First-principles data

niobium phosphide (P-6m2) by revPBE (remark: doubtful: it includes the strain energy of another functional's geometry) → E − E(I41md) 7.46 meV/atom
tantalum arsenide (F-43m) by SCAN (remark: doubtful: it includes the strain energy of another functional's geometry) → E − E(I41md) 1101 meV/atom